[rev-vdW-DF2] S_Se in free-standing monolayer 2H-WSe₂: favored charge state with the Fermi energy at the gap centre = 0.00 e
[r2SCAN meta-GGA] cubic GaAs (space group F4̄3m), sulfur on the arsenic sublattice at the As-core 30° Shockley partial dislocation, Burgers vector 1/6⟨112⟩, line along ⟨110⟩, glide plane (111), core structure: glide set, with its core atoms paired along the line, one defect per 16.0 Å of line (remark: this method missed its lab check in Si; includes the potential of a charged line, which depends on the cell): defect–dislocation interaction energy at EF = Eg/2 above the VBM, attraction counted as positive, charge -1 at the core and +1 in bulk = 0.91 eV, defect–dislocation binding energy for q = +1, positive for attraction = 0.10 eV
[DD-PBE0 on HSE06 geometries] 4H-SiC, interstitial nickel (Niᵢ), 4H polytype, charge +1, spin 1/2, about Cs symmetry, nucleus: Si with 4 C at 1.85 to 2.06 Å and 1 Ni at 2.22 Å, 2.22 Å from the atom with the most spin, mean of 2 alike: Voronoi spin population of the atom = 0.004 electrons
[PBE0-D3(BJ)//ωB97X-D3(BJ)] gas-phase dissociative electron attachment e⁻ + AlCl2(NEtMe) → AlCl(NEtMe) + Cl⁻ (remark: not checked against measurements): thermochemical threshold Eth(0 K) = 1.44 eV
[harmonic transition-state theory on r²SCAN+rVV10//rev-vdW-DF2] surface reaction CH₃CCH₃(ads) + O(ads) → CH₃CCH₂(ads) + OH(ads) on W(110) (remark: the same calculation in rev-vdW-DF2 missed its lab check on barriers): log₁₀(k1/s⁻¹), forward step, per site with θ = 1 for each adsorbed reactant, T = 200 °C = 0.2, log₁₀(k1/s⁻¹), forward step, per site with θ = 1 for each adsorbed reactant, T = 300 °C = 2.5, log₁₀(k1/s⁻¹), forward step, per site with θ = 1 for each adsorbed reactant, T = 400 °C = 4.0, log10 of the site-normalized backward rate constant in s⁻¹ at unit coverages, 300 °C = 3.5
[LAK on r²SCAN geometries] Sn-substituted 4H-SiC (P63mc, dopant concentration 3.8×10²⁰ cm⁻³, 0.781% of C positions), periodically repeated neutral dopants, h site coordinated by 4 Si, r2SCAN lattice constants of the pristine host, site symmetry 3m, no SOC (remark: not checked against measurements; another form is close in energy, and other methods may prefer it): calculated mean energy of the Sn p level in the gap (above the valence band edge) = 0.79 eV, calculated bottom of the Sn p level in the gap (above the valence band edge) = 0.59 eV, calculated top of the Sn p level in the gap (above the valence band edge) = 1.09 eV, occupancy of the Sn p level in the band gap = 100 %, share on Sn of the Sn p level in the gap = 34 %
[r²SCAN+rVV10] bare Co(0001) surface, surface Co atom (bonded to 9 Co, and to F of the adsorbate; 0.2 Å above the adsorbate-free surface's top heavy atom; one of 6 alike) beside reacted MoF6 (split into F5Mo (on Co) and F (on Co)), adsorption density 1.19 nm⁻² (remark: other products may be lower): smallest bond length d(Co–Co) = 2.45 Å, longest Co–Co bond length = 2.53 Å, surface–adsorbate Co–F bond length = 2.02 Å
[scalar-relativistic CCSD(T)] isolated neutral Xe–Pb atom pair, ΔE = E_pair − ΣE_atom, lowest electronic state identified (remark: not checked against measurements; lacks spin-orbit coupling, which matters here): V(r = 1.2 Å) = 172.3 eV, V(r = 1.3 Å) = 117.1 eV, V(r = 1.4 Å) = 81.09 eV, V(r = 1.5 Å) = 56.92 eV, V(r = 1.6 Å) = 40.32 eV, V(r = 1.8 Å) = 20.51 eV